| crystal | symmetry | functional | ΔH_mix relative to InAl3SbAs3 (Pmm2) and InGa3SbAs3 (Pmm2) [meV per atom] |
|---|---|---|---|
| AlAs6Ga5In2Sb2 | Fmm2 | HSE06 | 4.797 |